crystal	space group	functional	result
monoclinic Y4Te3Se4	C2/m, No. 12	r²SCAN+rVV10	energy separation between the two highest valence bands 0.05 eV
tetragonal V8Mo intermetallic	I4/mmm, No. 139	DFT (r2SCAN)	magnetization M 0.00 μB/atom
tetragonal CaScAuZn intermetallic	P4mm, No. 99	DFT (r2SCAN)	average Ca Bader charge 1.34 e; average Sc Bader charge 1.55 e; average Au Bader charge -1.69 e; average Zn Bader charge -1.20 e
LuFe2	P63/mmc	DFT (r2SCAN)	absorption cross section per particle volume (C_abs/V) for a small sphere immersed in water, 400 to 700 nm 15 μm²/μm³; absorption cross section per particle volume (C_abs/V) for a small sphere immersed in water, 700 to 1350 nm 5.3 μm²/μm³
tetragonal Ti2VMo5 intermetallic	I4/mmm, No. 139	DFT (r2SCAN)	formation energy from the elements -0.07 eV atom⁻¹
Bi2Sb2Te3Se3	R3m	r²SCAN+rVV10	n-type DOS effective mass 0.21 mₑ; effective density of states for electrons at T = 300 K 2.4e+18 per cm³; ΔE to next CB 0.42 eV; effective mass (holes) 0.37 mₑ; valence-band density-of-states effective mass 0.39 mₑ; effective DOS Nv (T = 300 K) 6e+18 per cm³
cubic BaMg3Rh intermetallic	Pm-3m, No. 221	DFT (r2SCAN)	Ba 5p orbital occupancy per atom 6.0; centroid of the occupied Ba 5p PDOS (EF = 0) -14.35 eV; Rh 4d orbital occupancy per atom 9.1; centroid of the occupied Rh 4d PDOS (EF = 0) -2.16 eV
orthorhombic strontium rhodium boride Sr3Rh8B6	Fmmm, No. 69	DFT (r2SCAN)	bulk resistivity times mean free path along the axis where the product is largest 24.1 ×10⁻¹⁶ Ω m²
tetragonal Ra2ScO3F	I4mm, No. 107	DFT (r2SCAN)	scandium electric field gradient (Vzz) 3.84 ×10²¹ V/m²; (Vxx − Vyy)/Vzz at the Sc site 0.00; unsigned quadrupole coupling constant (QCC) of Sc 20.5 MHz; frequency of the uppermost Sc NQR line 4.38 MHz; fluorine electric field gradient (Vzz) 0.47 ×10²¹ V/m²; (Vxx − Vyy)/Vzz at the F site 0.00
tetragonal Nb2VPd intermetallic	P4/mmm, No. 123	DFT (r2SCAN)	plasma frequency 5.21 eV; Fermi velocity vF (rms) 3.94 ×10⁵ m/s; product of resistivity and mean free path 7.80 ×10⁻¹⁶ Ω m²; ωp,min 5.11 eV; max. plasma freq. 5.25 eV; ρλ along the most favorable axis 7.50 ×10⁻¹⁶ Ω m²
tetragonal aluminum phosphate	I-4, No. 82	r²SCAN shifted to the HSE06 gap	optical absorption edge at 1 μm⁻¹ (direct transitions only) 9.03 eV; calculated energy difference ΔE (absorption onset minus band gap) 1.39 eV; optical absorption edge at 10 μm⁻¹ (direct transitions only) 9.58 eV; direct absorption coefficient at 589 nm 0.00 per μm; η_max of an ideal 0.5 μm thick solar cell (direct transitions only) 0.0 %
triclinic C24H26N2O14Zn2	P-1, No. 2	r²SCAN with spin–orbit coupling	valence-band spin splitting 0.00 meV; coefficient α of the SOC-induced valence-band spin splitting 0.00 eV Å; conduction-band spin splitting 0.00 meV; k-linear conduction-band spin-splitting coefficient 0.00 eV Å
triclinic cesium rubidium vanadium fluoride CsRb2V3F12	P-1, No. 2	r²SCAN+U	average QTAIM atomic volume of Cs 31.3 Å3; average QTAIM atomic volume of Rb 28.7 Å3; average QTAIM atomic volume of V 7.9 Å3; average QTAIM atomic volume of F 15.4 Å3
NiPtP	P21/m	DFT (r2SCAN)	nickel electric field gradient (Vzz) -0.73 ×10²¹ V/m²; (Vxx − Vyy)/Vzz at the Ni site 0.99; unsigned quadrupole coupling constant (QCC) of Ni 2.85 MHz; frequency of the uppermost Ni NQR line 1.64 MHz; phosphorus electric field gradient (Vzz) 1.10 ×10²¹ V/m²; (Vxx − Vyy)/Vzz at the P site 0.86
Fe5Rh	P4/mmm	DFT (r2SCAN)	interband ε2 at 3 eV 18; interband ε2 at 5 eV 6.6
hexagonal Ba4Mg2RhCu intermetallic	P-6m2, No. 187	r²SCAN+rVV10	theoretical density 3.97 g cm⁻³